Calculated properties

crystal; system; functional; remark; quadrupole coupling C_Q of ⁶⁷Zn [MHz]; field-gradient asymmetry η
melt-quenched amorphous InGaZnO4 (quench rate 3 K/ps); "Zn atom (bonded to 4 O; 2.72 Å from the defect) at interstitial H (charge -1; as H on metal; nearest metals Zn at 1.6 Å, Zn at 1.9 Å, In at 2.5 Å, Zn at 2.7 Å and In at 2.8 Å)"; r²SCAN; "such values missed their lab check; a learned potential made the glass; usually not the lowest form at this charge; includes a lasting rearrangement of the glass"; 11.7; 0.51